Formula & Symmetry & Theory & DOS within ~0.4 eV of EF [states/eV per atom] & Formation energy referenced to the P63/m phases of BaMo3Se3 and BaW3Se3 [meV atom⁻¹] \\
\hline
monoclinic WMo2BaSe3 & P2_1/m, no. 11 & r2SCAN meta-GGA & 0.434 & -1.168 \\